| Compound | Space group | Functional | Incompressibility [GPa] |
|---|---|---|---|
| LiTiIrSn | F-43m | PET-OMat-S (machine-learned potential) | 142 |
| HgGaSbS | R3m | SevenNet-l3i5 (machine-learned potential) | 35 |